Calculations on Bi$_3$Na$_3$Se$_8$U (R$\bar{3}$m) with r2SCAN+rVV10 yield a n(Se 4p) per atom summed over filled states of 4.7 and an occupied Se 4p band centre relative to the VBM of -2.45 eV.
Calculations on Na2SrUS4 (I-4m2) with r2SCAN yield a n(U 6d) per atom summed over filled states of 2.3, a n(U 5f) per atom summed over filled states of 2.9, an occupied U 5f band centre relative to the VBM of -1.01 eV, a n(S 3p) per atom summed over filled states of 4.9 and an occupied S 3p band centre relative to the VBM of -2.72 eV.
With r2SCAN, we obtain for Pa2S5 (C2/c) a band gap E$_g$ neglecting spin-orbit coupling (r2SCAN) of 0.51 eV.
With r2SCAN+rVV10, we obtain for ErKTe$_2$ (R$\bar{3}$m) a formation energy per atom of -1.6 eV/atom.